Formula  Space group  Theory  Interband ε_2 at 3 eV  Interband ε_2 at 5 eV
ordered W0.375Mo0.625  No. 25  r²SCAN  24  25
Ca2MgPd4As3  P-4m2  r²SCAN  8.3  5.4